Simulation summary

## Cu2ZrS3 (copper zirconium sulfide) (C2/m, No. 12)
DFT (r2SCAN) results
elastic modulus c44: 11.7 GPa
elastic modulus c55: 28.8 GPa
elastic modulus c66: 22.2 GPa
elastic modulus c15: 22.2 GPa
elastic modulus c25: 13.9 GPa
elastic modulus c35: 16.8 GPa

## Ba3Au2Ge4 (barium gold germanide) (C2/m, No. 12)
DFT (r2SCAN) results
elastic modulus c11: 84.3 GPa
elastic modulus c12: 32.2 GPa
elastic modulus c13: 33.8 GPa
elastic modulus c22: 104 GPa
elastic modulus c23: 36.0 GPa
elastic modulus c33: 90.1 GPa

## CaYCuSi3 (Fmmm)
DFT (r2SCAN) results
elastic modulus c44: 57.1 GPa
elastic modulus c55: 78.3 GPa
elastic modulus c66: 58.7 GPa

## intermetallic NiIr2Cu (P4mm, No. 99)
DFT (r2SCAN) results
elastic modulus c11: 456 GPa
elastic modulus c12: 178 GPa
elastic modulus c13: 199 GPa
elastic modulus c33: 260 GPa
elastic modulus c44: 172 GPa
elastic modulus c66: 150 GPa

## Na2LiP3O9·4H2O (P-1, No. 2)
DFT (r2SCAN) results
elastic modulus c11: 74.6 GPa
elastic modulus c12: 19.8 GPa
elastic modulus c13: 19.8 GPa
elastic modulus c22: 50.7 GPa
elastic modulus c23: 17.6 GPa
elastic modulus c33: 51.4 GPa

## GeSi (P-3m1, No. 164)
DFT (r2SCAN) results
elastic modulus c11: 178 GPa
elastic modulus c12: 45.5 GPa
elastic modulus c13: 27.5 GPa
elastic modulus c33: 203 GPa
elastic modulus c44: 49.7 GPa
elastic modulus c14: 0.9 GPa

## intermetallic FePt (Pmma, No. 51)
DFT (r2SCAN) results
elastic modulus c44: 41.9 GPa
elastic modulus c55: 54.1 GPa
elastic modulus c66: 63.6 GPa

## K2SnS3 (potassium tin sulfide) (P-1, No. 2)
r2SCAN+rVV10 results
elastic modulus c44: 14.7 GPa
elastic modulus c55: 6.3 GPa
elastic modulus c66: 7.0 GPa
elastic modulus c14: 2.2 GPa
elastic modulus c15: -3.0 GPa
elastic modulus c16: -2.4 GPa

## La2Co2Si (lanthanum cobalt silicide) (C2/c, No. 15)
DFT (r2SCAN) results
elastic modulus c44: 24.5 GPa
elastic modulus c55: 34.4 GPa
elastic modulus c66: 31.6 GPa
elastic modulus c15: 2.9 GPa
elastic modulus c25: 22.4 GPa
elastic modulus c35: -6.3 GPa

## Cs3SnPSe7 (P-1)
r2SCAN+rVV10 results
elastic modulus c11: 27.9 GPa
elastic modulus c12: 5.5 GPa
elastic modulus c13: 6.7 GPa
elastic modulus c22: 23.5 GPa
elastic modulus c23: 14.7 GPa
elastic modulus c33: 25.1 GPa

## intermetallic Ca3Ni (Pnma, No. 62)
DFT (r2SCAN) results
elastic modulus c11: 34.3 GPa
elastic modulus c12: 13.5 GPa
elastic modulus c13: 14.6 GPa
elastic modulus c22: 45.2 GPa
elastic modulus c23: 17.1 GPa
elastic modulus c33: 35.7 GPa

## Cs2CdCr4O14·2H2O (P-1)
DFT (r2SCAN) results
elastic modulus c45: 0.8 GPa
elastic modulus c46: -1.7 GPa
elastic modulus c56: -0.3 GPa

## In2(BF4)F (Cm)
r2SCAN+rVV10 results
elastic modulus c46: 0.7 GPa

## Pt3AuB (platinum gold boride) (C2/m, No. 12)
DFT (r2SCAN) results
elastic modulus c46: -2.4 GPa

## TaPt3 (P21/m)
DFT (r2SCAN) results
elastic modulus c46: -11.8 GPa

## intermetallic ZrMn2 (P63/mmc, No. 194)
DFT (r2SCAN) results
elastic modulus c11: 194 GPa
elastic modulus c12: 33.2 GPa
elastic modulus c13: 28.7 GPa
elastic modulus c33: 196 GPa
elastic modulus c44: 76.3 GPa

## AgCoSe2O8 (C2/m, No. 12)
r2SCAN+U results
remark: elastically unstable
elastic modulus c44: -42.4 GPa
elastic modulus c55: 42.7 GPa
elastic modulus c66: 12.1 GPa
elastic modulus c15: 18.0 GPa
elastic modulus c25: 4.8 GPa
elastic modulus c35: 5.7 GPa

## rock-salt MgSe (Fm-3m)
DFT (r2SCAN) results
elastic modulus c11: 125 GPa
elastic modulus c12: 37.0 GPa
elastic modulus c44: 48.4 GPa

## intermetallic Ca2YGa4 (Immm, No. 71)
DFT (r2SCAN) results
elastic modulus c11: 74.9 GPa
elastic modulus c12: 26.5 GPa
elastic modulus c13: 32.1 GPa
elastic modulus c22: 133 GPa
elastic modulus c23: 30.8 GPa
elastic modulus c33: 97.2 GPa

## GaRhTaO6 (gallium rhodium tantalum oxide) (P42nm, No. 102)
DFT (r2SCAN) results
elastic modulus c11: 295 GPa
elastic modulus c12: 215 GPa
elastic modulus c13: 177 GPa
elastic modulus c33: 427 GPa
elastic modulus c44: 71.2 GPa
elastic modulus c66: 214 GPa

## SrGeWO6 (P312, No. 149)
DFT (r2SCAN) results
elastic modulus c11: 250 GPa
elastic modulus c12: 124 GPa
elastic modulus c13: 57.8 GPa
elastic modulus c33: 117 GPa
elastic modulus c44: 40.7 GPa
elastic modulus c15: -21.3 GPa

## intermetallic Co2Ni4Zn (C2/m, No. 12)
DFT (r2SCAN) results
elastic modulus c44: 125 GPa
elastic modulus c55: 77.8 GPa
elastic modulus c66: 136 GPa
elastic modulus c15: -46.6 GPa
elastic modulus c25: 12.4 GPa
elastic modulus c35: 37.3 GPa

## CoIrS4 (cobalt iridium sulfide) (P21/c, No. 14)
DFT (r2SCAN) results
elastic modulus c11: 307 GPa
elastic modulus c12: 45.0 GPa
elastic modulus c13: 47.8 GPa
elastic modulus c22: 313 GPa
elastic modulus c23: 58.7 GPa
elastic modulus c33: 310 GPa

## Li2Sn(OH)6·2H2O (P21/c, No. 14)
DFT (r2SCAN) results
elastic modulus c44: 21.2 GPa
elastic modulus c55: 18.0 GPa
elastic modulus c66: 18.8 GPa
elastic modulus c15: 7.9 GPa
elastic modulus c25: 2.2 GPa
elastic modulus c35: 7.4 GPa